We ran r²SCAN on Ba1 O6 Sr1 W1 Zn1 (F-43m, no. 216) and found that its ΔEf is -2.7 eV atom⁻¹. When Cs1 Gd1 Mo2 O8 (Pccm, no. 49) is calculated with r²SCAN+U, the ΔEf is -2.5 eV atom⁻¹. We ran r²SCAN on Li2FeF6 (P42/mnm) and found that its magnetization M is 0.0 Bohr magnetons per atom. When Cd1 Ga1 Sb1 Te1 (R3m, no. 160) (temperature: 300) is calculated with HSE, the largest principal value of the lattice thermal conductivity tensor at 300 K (HSE06, phonon BTE) is 8.64 W/(m·K), the mean lattice contribution to the thermal conductivity at 300 K with all elements monoisotopic (Boltzmann equation, HSE06) is 8.18 W/(m·K), the relative contribution of four-phonon processes to the scattering of heat-carrying modes at 300 K, from the Boltzmann transport equation with HSE06 is 18.0 %, the Λ50 at 300 K (phonon BTE, HSE06) is 65.2 nm, the κL along a at 300 K (HSE06, BTE) is 8.64 W/(m·K) and the phononic thermal conductivity κph parallel to the crystallographic b axis at 300 K from the BTE at the HSE06 level is 8.64 W/(m·K). We ran r²SCAN on the (100) surface of In1 N2 Y1 (Pmma, no. 51) and found that its surface energy σ is 0.8 J m-2. We ran Boltzmann equation in r²SCAN on Mg2 O4 Zr1 (P4_122, no. 91) and found that its wave-like tunneling fraction of the lattice thermal conductivity at 300 K from the Boltzmann transport equation with r2SCAN is 5.27 %, its maximum-to-minimum directional phonon thermal conductivity ratio at 300 K from the r²SCAN functional is 1.09, its lattice thermal conductivity along the least conductive direction at 300 K (r2SCAN) is 10.52 W/(m·K), its mean relative phonon linewidth at 300 K (r2SCAN) is 1.4 % and its orientation-averaged phonon thermal conductivity at 300 K from r²SCAN Boltzmann transport calculations is 10.85 W/(m·K). We ran GGA-PBEsol on the (310) surface of Bi2 La4 Sn1 (I-42d, no. 122) and found that its surface energy σ is 0.9 J m-2. We ran phonons alone in PBEsol, with the spins held in order, at 300 K on Mn7 Ni9 (I4/mmm, no. 139) and found that its phonon-limited electron MFP at 300 K is 13.3 nm and its phonon-limited electrical resistivity at 300 K is 20.64 micro-ohm cm. We ran r²SCAN on Ag3 Sc2 (I4/mmm, no. 139) and found that its ΔEf is -0.3 eV atom⁻¹. When H1 Sc1 Si1 (Cmcm, no. 63) is calculated with Meep, on r²SCAN, the extinction ratio of the wire grid at 193 nm is 18.1 dB and the wire-grid transmission for the passed polarisation at 193 nm is 32 %. When Fe1 Mg1 O8 P2 Sr1 (P-1, no. 2) is calculated with r²SCAN+U, the bulk elastic modulus is 89 GPa. When Y2CSe (P63/mmc) is calculated with r²SCAN, the shear modulus of elasticity is 73 GPa and the Young's modulus is 177 GPa. We ran r²SCAN on Li1 Rh4 Sc3 (R-3m, no. 166) and found that its ΔEf is -0.9 eV atom⁻¹. We ran HSE06, with r²SCAN's spin-orbit correction on calcium plumbate (Ca2PbO4) (Pbam, no. 55) and found that its calculated photodiode band gap is 2.76 eV. We ran the bands' velocities (r²SCAN, with PBEsol's spin-orbit correction) on CsPd2Sb (Pmmn) and found that its bare plasma frequency from the r2SCAN functional, after any correction for spin-orbit effects is 3.62 eV. When Ga1 S2 Y3 (Immm, no. 71) is calculated with HSE, the magnetization M is 0.0 Bohr magnetons per atom. We ran G₀W₀@r²SCAN on Ge1 O6 Te1 Zn1 (P312, no. 149) and found that its calculated minimum direct G0W0 band gap without excitonic effects is 4.77 eV. We ran r²SCAN on Mn2 Na1 O11 P3 (C2/c, no. 15) and found that its shear modulus of elasticity is 46 GPa and its Young's modulus is 117 GPa. When SiSe2 (P21/c) is calculated with HSE, the calculated band gap is 3.3 eV. Experimentally, SiSe2 (phase not stated) has a band gap of 2.4 eV. When Ni2 Pd1 S4 (Imma, no. 74) is calculated with r²SCAN+rVV10, the volumetric mass density is 5.28 g/cm3, the energy above the lowest-energy combination of other phases is 49 meV per atom, the E_coh is 4.23 eV atom⁻¹ and the total density of states (TDOS) at EF is 0.43 per eV per atom. When zircon-type scandium arsenate is calculated with HSE, the largest principal value of the lattice thermal conductivity tensor at 300 K (HSE06, phonon BTE) is 9.93 W/(m·K). We ran HSE06, on the structure from r²SCAN, of the electrons alone, at long wavelengths on manganese carbodiimide (MnCN2) (R-3m, no. 166) and found that its linear birefringence is 0.740 and its optical refractive index is 2.095. When AgZn2InTe4 (I-42m) is calculated with Boltzmann equation in r²SCAN+rVV10, the relative coherence contribution to the lattice thermal conductivity at 300 K (dispersion-corrected r2SCAN) is 2.39 %, the highest-to-lowest directional ratio of lattice thermal conductivity κl at 300 K obtained by solving the BTE with r2SCAN force constants is 1.14, the lattice thermal conductivity along the least conductive direction at 300 K (BTE, r2SCAN) is 3.33 W/(m·K), the r2SCAN+vdW average phonon linewidth-to-frequency ratio at 300 K is 1.8 % and the orientation-averaged phonon thermal conductivity at 300 K from r²SCAN Boltzmann transport calculations is 3.64 W/(m·K). When the (010) surface of Hg1 Te3 Zn2 (Imm2, no. 44) is calculated with r²SCAN+rVV10, the ionization potential (IP) is 5.3 eV. When Mn1 Te7 Y4 (Cm, no. 8) is calculated with r²SCAN, the ΔEf is -1.4 eV atom⁻¹. We ran r²SCAN on the (010) surface of ErYAl2O6 (Pmc21) and found that its surface energy σ is 1.9 J m-2. We ran r²SCAN on Cd1 Mg1 Te4 Zn2 (I-42m, no. 121) and found that its BTE-calculated LTC along the a axis at 300 K using r2SCAN is 6.64 W/(m·K), its κL along b at 300 K (r2SCAN, phonon BTE) is 6.64 W/(m·K), its κL along c at 300 K (r2SCAN-BTE) is 6.18 W/(m·K), its phonon mean-free-path at a normalised accumulated thermal conductivity of 0.5 at 300 K (Peierls–Boltzmann equation, r²SCAN) is 171.9 nm, its r2SCAN-BTE orientationally averaged lattice thermal conductivity at 300 K in the isotopically pure limit is 6.64 W/(m·K) and its proportion of heat-carrying phonon scattering due to four-phonon interactions in an r2SCAN BTE calculation at 300 K is 18.0 %. When Cu1 In1 Mg4 (C2/c, no. 15) is calculated with r²SCAN, the ΔEf is -0.1 eV atom⁻¹. We ran r²SCAN+rVV10 on Cl1 O3 Sb1 Te1 (Pnma, no. 62) and found that its bulk elastic modulus is 35 GPa. We ran Boltzmann equation in r²SCAN on Al2 Ge1 S1 (I-42d, no. 122) and found that its wave-like tunneling fraction of the lattice thermal conductivity at 300 K from the Boltzmann transport equation with r2SCAN is 1.50 %, its highest-to-lowest directional ratio of lattice thermal conductivity κl at 300 K obtained by solving the BTE with r2SCAN force constants is 1.06, its lattice thermal conductivity along the least conductive direction at 300 K (BTE, r2SCAN) is 16.35 W/(m·K), its mean fractional phonon linewidth at T = 300 K from r²SCAN Boltzmann transport calculations is 0.71 % and its orientation-averaged phonon thermal conductivity at 300 K from r²SCAN Boltzmann transport calculations is 16.70 W/(m·K). When CdAl4As4S (R3m) (temperature: 300) is calculated with Boltzmann equation in PET-MAD, on a structure that the potential relaxed and DFT didn't, the coherence (tunnelling) conductivity normalised to total κL at 300 K (BTE, MLIP force constants) is 1.00 %, the proportion of heat-carrying phonon scattering due to 4-phonon interactions at 300 K (Peierls-Boltzmann equation, machine-learning force field) is 14.0 %, the phonon MFP at 50% of cumulative κL at 300 K from the Boltzmann transport equation with an MLIP is 98.0 nm, the κL along a at 300 K (MLIP, BTE) is 26.45 W/(m·K), the phononic thermal conductivity κph parallel to the crystallographic b axis at 300 K from the BTE with a machine learning potential (MLP) is 26.45 W/(m·K) and the c-axis lattice thermal conductivity at 300 K from the Boltzmann transport equation with a machine-learned potential is 8.81 W/(m·K). When Ag1 Sn2 Th1 (P4/mmm, no. 123) is calculated with r²SCAN, the shear modulus of elasticity is 36 GPa and the Young's modulus is 93 GPa.